Co2GaAl (P4/mmm), (110) surface, 4.1 Å film / LDA / density of states N(E) averaged over approximately EF ± 0.2 eV: 1.503 states/eV per atom